Calculated properties

## Ca and Sn co-doped wurtzite GaN (16.7% and 16.7% of cation sites, respectively), zero pressure, one Ga32Ca8Sn8N48 SQS
DFT (LDA) results
remark: not checked against measurements; the gap is narrow, which makes responses unsure
open-circuit LA velocity along c, vL^D: 6.84 km/s

## wurtzite GaN with Mg on 25% of the cation sites and Ta on 12.5% of the cation sites, stress-free, one quasi-random Ga30Mg12Ta6N48 cell
DFT (LDA) results
remark: not checked against measurements
open-circuit LA velocity along c, vL^D: 6.73 km/s

## wurtzite GaN with Sc on 41.7% of the cation sites, with the dopants confined to every second basal plane, stress-free, Ga28Sc20N48 cell
DFT-HSE06 results
remark: not checked against measurements
open-circuit LA velocity along c, vL^D: 7.26 km/s

## Zn and Ti co-doped wurtzite AlN (16.7% and 16.7% of cation sites, respectively), (0001)-oriented film at -3% biaxial strain, single Al32Zn8Ti8N48 special quasirandom structure
DFT-PBEsol results
remark: not checked against measurements
open-circuit LA velocity along c, vL^D: 9.57 km/s

## Mg and Ti co-doped wurtzite AlN (16.7% and 16.7% of cation sites, respectively), (0001)-oriented film at +3% biaxial strain, single Al32Mg8Ti8N48 special quasirandom structure
DFT (LDA) results
remark: not checked against measurements
open-circuit LA velocity along c, vL^D: 8.11 km/s

## Mg and Ta co-doped wurtzite AlN (4.17% and 2.08% of cation sites, respectively), zero pressure, one Al45Mg2TaN48 SQS
DFT-HSE06 results
open-circuit LA velocity along c, vL^D: 10.47 km/s

## w-AlN:Sb with Sb at 25% of cation sites, zero pressure, one Al36Sb12N48 SQS
DFT-r2SCAN results
open-circuit LA velocity along c, vL^D: 8.14 km/s

## w-ZnO:Cd with Cd at 25% of cation sites, zero pressure, one Zn36Cd12O48 SQS
DFT (LDA) results
remark: not checked against measurements; the gap is narrow, which makes responses unsure
open-circuit LA velocity along c, vL^D: 5.90 km/s